First-principles data

Compound, Space group, Theory, Remark, "Energy of mixing ΔE_mix (reference states: SiO₂ and SnO₂, both in space group P6322) [meV atom⁻¹]"
SnSiO₄, #173, r2SCAN, doubtful: the cell and its end members may not have kept one structure, 7.058